Calculated properties

* MoSeTe, sheet, -1.2% biaxial strain in its plane: r²SCAN (remark: doubtful) ionization energy 5.7 eV
* ordered Hf0.5Zr0.5Se3, two-dimensional structure, +2% equibiaxial in-plane strain: GGA-PBEsol (remark: doubtful) ionization energy 5.4 eV
* ordered W0.5Mo0.5Se1.5Te0.5, two-dimensional structure, uniaxial strain εxx = +1.5%, x ∥ shortest lattice vector: GGA-PBE (remark: doubtful) ionization energy 5.3 eV
* ZrSnS2Se2, two-dimensional structure, +1% equibiaxial in-plane strain: GGA-PBEsol ionization energy 6.3 eV
* Ge2PBr, sheet: LDA ionization energy 5.7 eV
* BiSbSe3, sheet, -1.2% biaxial strain in its plane: LDA (remark: doubtful) ionization energy 5.8 eV
* ordered AlTe0.5Se0.5, two-dimensional structure: rev-vdW-DF2 (remark: doubtful) ionization energy 5.6 eV
* BiSb3S6, two-dimensional structure, uniaxial strain of +1% in the sheet plane, transverse to the shortest primitive vector: GGA-PBE (remark: doubtful) ionization energy 5.4 eV
* BiIn2SbTe6, sheet, +1% uniaxial strain along a shortest lattice vector: HSEsol (remark: doubtful) ionization energy 5.6 eV
* SnSSe, sheet: HSE06@PBE (remark: doubtful) ionization energy 6.4 eV
* arsenic, two-dimensional structure: rev-vdW-DF2 ionization energy 5.5 eV
* GeSSe, two-dimensional structure, at the lattice parameters of SnSSe: HSE (remark: doubtful) ionization energy 7.2 eV
* ordered Hf0.5Zr0.5PBr, two-dimensional structure: GGA-PBEsol (remark: doubtful) ionization energy 6.6 eV
* vanadium ditelluride, two-dimensional structure, at the lattice parameters of MoTe2: RPBE ionization energy 4.9 eV
* ordered Sn0.5Ge0.5Bi2Se4, two-dimensional structure: SCAN (remark: doubtful) ionization energy 5.8 eV
* SnO2, sheet: HSEsol ionization energy 9.7 eV
* ordered W0.5Mo0.5Se2, two-dimensional structure: LDA ionization energy 5.5 eV
* ordered WS1.5Se0.5, two-dimensional structure, uniaxial Δa/a0 = +1.5% at fixed transverse dimensions, with a the shortest lattice vector: LDA (remark: doubtful) ionization energy 5.6 eV
* ordered Hf0.5Zr0.5S2, two-dimensional structure, uniaxial strain of +2% in the sheet plane, transverse to the shortest primitive vector: PBE0@PBE ionization energy 7.3 eV
* BiInSeTe2, two-dimensional structure: rSCAN (remark: doubtful) ionization energy 5.9 eV
* WMo2Re2S10, two-dimensional structure, +3.6% equibiaxial in-plane strain: GGA-PBE ionization energy 5.0 eV
* W3MoS7Te, sheet: PW91 (remark: doubtful) ionization energy 5.3 eV
* BiSbTe3, sheet: GGA-PBEsol ionization energy 5.1 eV
* ordered InTe0.25Se0.25S0.5, two-dimensional structure, in-plane uniaxial ε = +2%, ⊥ shortest lattice translation, other dimensions kept constant: GGA-PBEsol (remark: doubtful) ionization energy 5.8 eV